Computed values

## barium oxide (Ba₂O) in P4/nmm
r2SCAN results
density: 3.86 g/cc
decomposition energy (negative if stable): 51 meV atom⁻¹
energy of cohesion: 4.11 eV per atom
total DOS at the Fermi energy: 0.35 per eV per atom

## scandium hafnium nitride (ScHf₅N₆) in C2/m
r2SCAN results
density: 12.28 g/cc
decomposition energy (negative if stable): 13 meV atom⁻¹
energy of cohesion: 7.40 eV per atom
total DOS at the Fermi energy: 0.28 per eV per atom

## LaZn₅ intermetallic in P6/mmm
r2SCAN results
density: 7.23 g/cc
decomposition energy (negative if stable): 1 meV atom⁻¹
energy of cohesion: 2.22 eV per atom
total DOS at the Fermi energy: 0.34 per eV per atom

## Li5Fe3Ti2O10 in P1
r2SCAN+U results
density: 4.12 g/cc
decomposition energy (negative if stable): 23 meV atom⁻¹